Computed values

Compound	Symmetry	Case	Functional	Remark	Result
(0001) hexagonal LiHg$_{3}$ surface	No. 194	t$_{film}$ = 7.1 Å	SevenNet-l3i5 (machine-learned potential)	-	surface energy 0.18 J/m²
BaAl4	I4/mmm	(100) surface, 11.4 Å film	SevenNet-0 (machine-learned potential)	-	surface energy 0.56 J/m²
monoclinic Hf$_{2}$VTiSi$_{4}$	No. 6	Sc-for-vanadium substitution, 1 in every 4 substituted	r2SCAN meta-GGA	-	density of states within about 0.4 eV of the Fermi level 0.388 states/eV per atom
PbSb2O6-type SrSb2O6	P-31m	-	DFT (PBEsol)	-	bulk modulus 97 GPa
(100) monoclinic Fe$_{3}$Ni$_{2}$ surface	No. 12	t$_{film}$ = 5.7 Å	AM05	-	magnetic moment 1.89 μB per atom
monoclinic Si$_{6}$CGe$_{5}$	No. 8	-	DFT (PBE)	-	formation energy 0.17 eV per atom
cubic CsHgBr$_{3}$	No. 221	-	PET-OMat-S (machine-learned potential)	-	highest zone-centre vibration of the computed cell 141.0 cm⁻¹
rhombohedral ScAl	No. 166	neutral H interstitial, in-plane strain: +4.5% biaxial, plane: (111), cell size: 32 atoms, μ_Sc at the Sc-rich limit	DFT-LDA	doubtful: it includes the strain energy of another functional's geometry	formation energy -0.30 eV
orthorhombic WMo$_{2}$Si$_{6}$	No. 21	-	PET-OMat-S (machine-learned potential)	-	volume 13.6 Å³ per atom
trigonal CuNiTe$_{2}$	No. 164	-	PET-OMat-S (machine-learned potential)	-	bulk modulus 84 GPa
Fe4CoPt2Ni	Amm2	Ga substituting for Pt (site 1 of 2), 25% Ga	WC	-	density of states within about 0.4 eV of the Fermi level 0.962 states/eV per atom; spin polarisation near the Fermi level -35.78 %; net spin moment of the cell 25.09 μB; largest spin moment on one atom 2.542 μB
TaNbC2	P-6m2	-	SevenNet-0 (machine-learned potential)	-	formation energy -0.21 eV per atom
rhombohedral Al$_{2}$NP	No. 160	Ga-for-Al substitution (4-fold site), 1 in every 26 substituted	DFT (PBEsol)	-	calculated widest gap near the Fermi level 0.311 eV; calculated gap between filled and empty levels 0.000 eV
FePtNi	P3m1	(11-20) surface, 4.0 Å film	r2SCAN meta-GGA	doubtful: it includes the strain energy of another functional's geometry	surface energy 2.09 J/m²
hexagonal ZrS (zirconium monosulfide)	No. 194	-	DFT (PBEsol)	-	density of states within about 0.2 eV of the Fermi level 0.391 states/eV per atom; mean Fermi velocity 3.831 10⁵ m/s
(010) orthorhombic TiPtNiAl$_{3}$ surface	No. 38	t$_{film}$ = 5.8 Å	WC	-	work function 4.27 eV
orthorhombic Zn$_{3}$CdTe$_{2}$Se$_{2}$	No. 42	-	PET-MAD-S 1.6 (machine-learned potential)	-	volume 27.0 Å³ per atom
(100) orthorhombic Rh$_{2}$GeSi surface	No. 31	t$_{film}$ = 9.6 Å	DFT (PBE)	-	mean distance to the nearest neighbour 2.411 Å; distance between the film's outermost nuclei 8.007 Å; shortest distance between two atoms 2.349 Å
TiCrC2	R-3m	(10-10) surface, 3.4 Å film	DFT (PBE)	doubtful	density of states within about 0.2 eV of the Fermi level 0.861 states/eV per atom
monoclinic Pb$_{3}$SnI$_{8}$	No. 10	-	PBE0@PBE	doubtful: the step to a band edge, which was taken from another method's bands, may not hold here	calculated band gap 3.33 eV
TiMo	Cmme	-	EAM (force field)	-	volume 16.5 Å³ per atom
Ca$_{2}$N (calcium subnitride)	-	slab model of the (11-20) surface, slab thickness of about 9 Å	DFT (PBEsol)	-	work function 2.36 eV
B1 yttrium monoantimonide	-	-	DFT (PBE)	-	longitudinal speed of sound in a polycrystal 4.302 km/s; transverse speed of sound in a polycrystal 2.482 km/s; elastic Debye temperature 264.5 K
trigonal TiSTe	No. 156	2D slab, 4 monolayers	DFT (PBEsol)	-	work function 5.21 eV
ZnSiN2	R3m	Ge substituting for N (next to 1 Si), under -1.2% of biaxial strain in the (0001) plane (on the ordered crystal's own axes), 1 in 14	DFT (PBEsol)	-	lattice constant a 3.022 Å; lattice constant c 16.12 Å; mean distance from the doped site to its nearest neighbour 2.219 Å; change in volume per atom 3.509 %
tetragonal SrTiO3	I4/mcm	(100) surface, 8.3 Å film	MACE-MPA-0+D3(BJ) (machine-learned potential)	-	surface energy 1.37 J/m²
TaNbN2	P-6m2	(11-20) surface, 5.9 Å film	PET-MAD-S 1.6 (machine-learned potential)	-	surface energy 2.57 J/m²
L-SbOF	Pnma	neutral O vacancy, 24-atom cell, from the pure elements	r²SCAN+D3(BJ)	-	formation energy 4.35 eV
orthorhombic HfZrSi$_{2}$O$_{8}$	No. 44	-	DFT (PBE)	doubtful: it includes the strain energy of another functional's geometry	formation energy -2.81 eV per atom
Ti6SeS5	P-6m2	neutral S vacancy (site 1 of 3), 36-atom cell	GFN1-xTB (tight binding)	-	density of states within about 0.4 eV of the Fermi level 2.995 states/eV per atom
(11-20) rhombohedral Hg$_{2}$SeTe surface	No. 160	t$_{film}$ = 9.1 Å	RPBE	doubtful: it includes the strain energy of another functional's geometry	surface energy 0.04 J/m²
(11-20) trigonal GaAlPSb surface	No. 156	t$_{film}$ = 6.1 Å	DFT (PBEsol)	-	surface energy 0.55 J/m²